DFT results

W in Pm-3n, C trapped at a vacancy, the lowest of the inequivalent W sites, vacancies in equilibrium, under 1 bar each of CH4 and H2, if no compound forms | RPBE on rescaled r2SCAN geometries (remark: not checked against measurements) | log₁₀ solubility of C (C/host atomic ratio) at 100 °C -56.6 | log₁₀ solubility of C (C/host atomic ratio) at 400 °C -28.6 | log₁₀ solubility of C (C/host atomic ratio) at 800 °C -15.4
Ag (metallic silver) in Fm-3m, bound vacancy–carbon pair, equilibrium vacancies, 1 bar CH4 + 1 bar H2, compound formation excluded | PBEsol on rescaled r2SCAN geometries (remark: not checked against measurements; a site further from the vacancy may bind it more) | log₁₀ solubility of C (C/host atomic ratio) at 100 °C -69.5 | log₁₀ solubility of C (C/host atomic ratio) at 400 °C -35.7 | log₁₀ solubility of C (C/host atomic ratio) at 800 °C -19.7